First-principles data

| Compound | Symmetry | Method | Theoretical band-gap energy [eV] |
|---|---|---|---|
| CsLiPuCl6 | P-31c | hybrid DFT (HSE06) | 2.88 |